Task: estimate the PBEsol result for the band of the skeletal bend at N bonded to two C and Si (mixed with the rock of CH3 bonded to C; one mode per cell) at the reacting site after the step O-SiMe3* + SiH2(NEt2)2 → O-SiH2(NEt2)* + SiMe3(NEt2) (earlier: SiMe3(NMe2) binds at O-H and loses NMe2 as HNMe2) on (101) surface of α-cristobalite SiO2 with 4.9 Q³ silanols/nm² (cell covering 1.6 square nanometres) (remark: not checked against measurements; the product may have lower forms; less sure, as it couples to atoms that were held; rough, from few k-points).
Answer: IR band intensity per simulation cell (sum over both field directions parallel to the surface) 25 km/mol